First-principles data

An In atom (bonded to 6 O at 2.12 to 2.50 Å) in amorphous In-Ga-Zn oxide (In:Ga:Zn = 1:1:2) (defect-free, quenched sample 4) was studied in r2SCAN with semicore states (remark: such values missed their lab check, which had only other elements; a learned potential made the glass), where its ¹¹⁵In quadrupolar coupling constant C_Q equals 161 MHz.
Within HSE06 on r2SCAN geometries, an In atom (bonded to 4 O at 2.04 to 2.07 Å) in a-InGaO (In:Ga = 2:1) (undefected host, quenched structure no. 1) (remark: such values missed their lab check, which had only other elements; a learned potential made the glass; the sign means little, as η is near 1) is found to have a ¹¹⁵In quadrupolar coupling constant C_Q of -113 MHz.
An In atom (bonded to 5 O; 2.48 Å from the defect) at interstitial H (charge -1; as a hydroxyl; nearest metals In at 2.5 Å, In at 2.5 Å, In at 2.6 Å, Zn at 2.9 Å and Ga at 3.1 Å) in amorphous InGaZnO4 was studied in LAK on r2SCAN geometries (remark: such values missed their lab check, which had only other elements; a learned potential made the glass; metals trap two of the electrons, and in HSE06 such forms are almost never as stable as charge +1; includes a lasting rearrangement of the glass; the sign means little, as η is near 1), where its ¹¹⁵In quadrupolar coupling constant C_Q equals 301 MHz.
An In atom (bonded to 6 O; 3.16 Å from the defect) at an O vacancy holding one H (charge -1; as H on metal; the missing O was bonded to 1 In and 3 Zn; nearest metals Zn at 1.5 Å, Zn at 2.0 Å, Zn at 2.1 Å, In at 2.1 Å and In at 3.5 Å) in a-InZnO (In:Zn = 1:3) was studied in LAK on r2SCAN geometries (remark: such values missed their lab check, which had only other elements; a learned potential made the glass; it may ionize in a larger cell; metals trap two of the electrons, and in HSE06 such forms are almost never as stable as charge +1), where its ¹¹⁵In quadrupolar coupling constant C_Q equals -337 MHz.
Within LAK on r2SCAN geometries, an In atom (bonded to 5 O; 3.95 Å from the defect) at interstitial H (charge -1; as H on metal; nearest metals In at 1.8 Å, Ga at 2.3 Å, Ga at 2.9 Å, In at 3.0 Å and Ga at 3.2 Å) in a-InGaO (In:Ga = 1:1) (remark: such values missed their lab check, which had only other elements; a learned potential made the glass; usually not the lowest form at this charge) is found to have a ¹¹⁵In quadrupolar coupling constant C_Q of 180 MHz.
An In atom (bonded to 6 O; 3.11 Å from the defect) at interstitial H (charge +1; as a hydroxyl; nearest metals In at 2.6 Å, In at 2.7 Å, Zn at 2.9 Å, In at 2.9 Å and In at 3.1 Å) in amorphous In-Ga-Zn oxide (In:Ga:Zn = 3:1:1) was studied in LAK on r2SCAN geometries (remark: such values missed their lab check, which had only other elements; a learned potential made the glass), where its ¹¹⁵In quadrupolar coupling constant C_Q equals 250 MHz.
An In atom (neighbours O at 2.11, 2.11, 2.20, 2.21 and 2.53 Å; H at 1.79 Å; nearest metal Ga at 3.32 Å; 1.79 Å from the defect) at an O vacancy holding one H (charge -1; as H on metal; the missing O was bonded to 3 In; nearest metals In at 1.7 Å, In at 2.1 Å, In at 2.3 Å, Ga at 3.0 Å and Zn at 3.1 Å) in amorphous In-Ga-Zn-O (In:Ga:Zn = 4:2:3) was studied in HSE06 on r2SCAN geometries (remark: such values missed their lab check, which had only other elements; a learned potential made the glass; it may ionize in a larger cell; metals trap two of the electrons, and in HSE06 such forms are almost never as stable as charge +1), where its ¹¹⁵In quadrupolar coupling constant C_Q equals 315 MHz and its quadrupolar asymmetry parameter ηQ equals 0.69.
Within r²SCAN, an In atom (bonded to 6 O; to 5 O without the defect; 2.93 Å from the defect) at an O vacancy (charge +2; the missing O was bonded to 2 In and 2 Zn; nearest metals Zn at 1.8 Å, In at 2.3 Å, Zn at 2.9 Å, In at 2.9 Å and Zn at 3.2 Å) in amorphous In-Ga-Zn-O (In:Ga:Zn = 2:1:2) (remark: such values missed their lab check, which had only other elements; a learned potential made the glass) is found to have a ¹¹⁵In quadrupolar coupling constant C_Q of 231 MHz and a quadrupolar asymmetry parameter ηQ of 0.22.
Within HSE06 on r2SCAN geometries, an In atom (bonded to 6 O; 3.84 Å from the defect) at an O vacancy holding one H (charge -1; as H on metal; the missing O was bonded to 4 In; nearest metals In at 1.7 Å, In at 1.9 Å, In at 2.2 Å, In at 3.1 Å and In at 3.7 Å) in amorphous In-Ga-Zn-O (In:Ga:Zn = 10:1:1) (remark: such values missed their lab check, which had only other elements; a learned potential made the glass; it may ionize in a larger cell; metals trap two of the electrons, and in HSE06 such forms are almost never as stable as charge +1) is found to have a ¹¹⁵In quadrupolar coupling constant C_Q of -145 MHz.
An In atom (neighbours O at 2.12, 2.12, 2.20 and 2.20 Å; H at 1.84 Å; nearest metal Ga at 3.19 Å; 1.84 Å from the defect) at an O vacancy holding two H (charge +2; as one H on metal and a hydroxyl; the missing O was bonded to 2 In, 1 Ga and 1 Zn; nearest metals In at 2.0 Å, In at 2.2 Å, Ga at 2.2 Å, Zn at 2.9 Å and Ga at 3.4 Å) in amorphous In-Ga-Zn oxide (In:Ga:Zn = 3:1:2) was studied in r²SCAN (remark: such values missed their lab check, which had only other elements; a learned potential made the glass), where its ¹¹⁵In quadrupolar coupling constant C_Q equals -158 MHz and its quadrupolar asymmetry parameter ηQ equals 0.57.
Within LAK on r2SCAN geometries, an In atom (bonded to 6 O; 3.01 Å from the defect) at an O vacancy holding one H (charge -1; as H on metal; the missing O was bonded to 3 In; nearest metals In at 1.5 Å, In at 2.1 Å, In at 2.4 Å, Zn at 2.4 Å and In at 3.6 Å) in a-InZnO (In:Zn = 2:1) (remark: such values missed their lab check, which had only other elements; a learned potential made the glass; it may ionize in a larger cell; metals trap two of the electrons, and in HSE06 such forms are almost never as stable as charge +1; includes a lasting rearrangement of the glass) is found to have a ¹¹⁵In quadrupolar coupling constant C_Q of 129 MHz.
An In atom (bonded to 6 O at 2.07 to 2.59 Å) in a-InGaO (In:Ga = 3:1) (undefected host, quenched structure no. 1) was studied in LAK on r2SCAN geometries (remark: such values missed their lab check, which had only other elements; a learned potential made the glass), where its ¹¹⁵In quadrupolar coupling constant C_Q equals 286 MHz.
Within LAK on r2SCAN geometries, an In atom (bonded to 4 O; 3.69 Å from the defect) at interstitial H (charge -1; as H on metal; nearest metals In at 1.9 Å, In at 1.9 Å, Zn at 3.0 Å, Ga at 3.3 Å and In at 3.4 Å) in amorphous In-Ga-Zn-O (In:Ga:Zn = 2:2:1) (remark: such values missed their lab check, which had only other elements; a learned potential made the glass; usually not the lowest form at this charge) is found to have a ¹¹⁵In quadrupolar coupling constant C_Q of -284 MHz.
An In atom (bonded to 6 O; to 5 O without the defect; 3.78 Å from the defect) at interstitial H (charge +1; as a hydroxyl; nearest metals In at 2.6 Å, In at 2.6 Å, In at 2.8 Å, In at 2.8 Å and In at 3.5 Å) in amorphous In2O3 was studied in LAK on r2SCAN geometries (remark: such values missed their lab check, which had only other elements; a learned potential made the glass), where its ¹¹⁵In quadrupolar coupling constant C_Q equals -324 MHz.
Within HSE06 on r2SCAN geometries, an In atom (bonded to 6 O at 2.15 to 2.27 Å) in amorphous In-Ga-Zn-O (In:Ga:Zn = 4:1:1) (undefected host, quenched structure no. 3) (remark: such values missed their lab check, which had only other elements; a learned potential made the glass) is found to have a ¹¹⁵In quadrupolar coupling constant C_Q of 173 MHz.
Within HSE06 on r2SCAN geometries, an In atom (bonded to 6 O; to 5 O without the defect; 3.44 Å from the defect) at interstitial H (charge -1; as a hydroxyl; nearest metals Zn at 2.3 Å, Zn at 2.3 Å, Zn at 2.5 Å, In at 2.6 Å and Ga at 2.7 Å) in amorphous In-Ga-Zn-O (In:Ga:Zn = 5:1:6) (remark: such values missed their lab check, which had only other elements; a learned potential made the glass; it may ionize in a larger cell; metals trap two of the electrons, and in HSE06 such forms are almost never as stable as charge +1; includes a lasting rearrangement of the glass) is found to have a ¹¹⁵In quadrupolar coupling constant C_Q of -319 MHz.
Within LAK on r2SCAN geometries, an In atom (bonded to 6 O; 3.61 Å from the defect) at an O vacancy (charge +2; the missing O was bonded to 3 In and 1 Zn; nearest metals Zn at 2.1 Å, In at 2.5 Å, In at 2.8 Å, In at 2.9 Å and Zn at 3.2 Å) in amorphous In-Ga-Zn-O (In:Ga:Zn = 5:1:3) (remark: such values missed their lab check, which had only other elements; a learned potential made the glass; includes a lasting rearrangement of the glass) is found to have a ¹¹⁵In quadrupolar coupling constant C_Q of -307 MHz.
Within r²SCAN, an In atom (neighbours O at 2.06, 2.12, 2.18, 2.31 and 2.63 Å; H at 1.76 Å; nearest metal Ga at 3.12 Å; 1.76 Å from the defect) at an O vacancy holding two H (charge +2; as one H on metal and a hydroxyl; the missing O was bonded to 2 In, 1 Ga and 1 Zn; nearest metals Zn at 2.0 Å, Ga at 2.1 Å, In at 2.5 Å, In at 2.9 Å and Ga at 3.2 Å) in amorphous In-Ga-Zn-O (In:Ga:Zn = 1:2:1) (remark: such values missed their lab check, which had only other elements; a learned potential made the glass) is found to have a ¹¹⁵In quadrupolar coupling constant C_Q of -346 MHz and a quadrupolar asymmetry parameter ηQ of 0.48.
An In atom (bonded to 6 O; 2.95 Å from the defect) at interstitial H (charge +1; as a hydroxyl; nearest metals Ga at 2.4 Å, Ga at 2.5 Å, In at 2.6 Å, In at 2.9 Å and In at 3.1 Å) in a-InGaO (In:Ga = 1:2) was studied in r²SCAN (remark: such values missed their lab check, which had only other elements; a learned potential made the glass), where its ¹¹⁵In quadrupolar coupling constant C_Q equals -134 MHz and its quadrupolar asymmetry parameter ηQ equals 0.84.
An In atom (with a share of the trapped electrons; neighbours O at 2.17, 2.18, 2.24, 2.34 and 2.48 Å; nearest metal In at 2.77 Å; 2.74 Å from the defect) at interstitial H (charge -1; as a hydroxyl; nearest metals Ga at 2.4 Å, Ga at 2.7 Å, In at 2.7 Å, Ga at 2.9 Å and Ga at 3.6 Å) in a-InGaO (In:Ga = 1:5) was studied in HSE06 on r2SCAN geometries (remark: such values missed their lab check, which had only other elements; a learned potential made the glass; metals trap two of the electrons, and in HSE06 such forms are almost never as stable as charge +1; includes a lasting rearrangement of the glass), where its ¹¹⁵In quadrupolar coupling constant C_Q equals -319 MHz and its quadrupolar asymmetry parameter ηQ equals 0.46.
Within LAK on r2SCAN geometries, an In atom (bonded to 4 O; to 5 O without the defect; 2.70 Å from the defect) at an O vacancy holding two H (charge +2; as one H on metal and a hydroxyl; the missing O was bonded to 4 In; nearest metals In at 2.0 Å, In at 2.3 Å, In at 2.4 Å, In at 2.7 Å and In at 3.6 Å) in amorphous In-Ga-Zn-O (In:Ga:Zn = 2:1:1) (remark: such values missed their lab check, which had only other elements; a learned potential made the glass) is found to have a ¹¹⁵In quadrupolar coupling constant C_Q of -251 MHz.
An In atom (neighbours O at 2.14, 2.17, 2.25, 2.32 and 2.41 Å; H at 1.81 Å; nearest metal Zn at 3.06 Å; 1.81 Å from the defect) at an O vacancy holding two H (charge 0; as two H on metals; the missing O was bonded to 4 In; nearest metals In at 2.1 Å, In at 2.2 Å, In at 2.2 Å, In at 2.3 Å and Zn at 3.5 Å) in amorphous In-Zn oxide (In:Zn = 1:1) was studied in r²SCAN (remark: such values missed their lab check, which had only other elements; a learned potential made the glass), where its ¹¹⁵In quadrupolar coupling constant C_Q equals -305 MHz and its quadrupolar asymmetry parameter ηQ equals 0.46.
An In atom (bonded to 5 O; 3.97 Å from the defect) at an O vacancy (charge +2; the missing O was bonded to 2 In, 1 Ga and 1 Zn; nearest metals Ga at 2.1 Å, In at 2.3 Å, Zn at 2.5 Å, In at 2.7 Å and Ga at 3.6 Å) in amorphous In-Ga-Zn oxide (In:Ga:Zn = 1:3:2) was studied in LAK on r2SCAN geometries (remark: such values missed their lab check, which had only other elements; a learned potential made the glass; includes a lasting rearrangement of the glass), where its ¹¹⁵In quadrupolar coupling constant C_Q equals -152 MHz.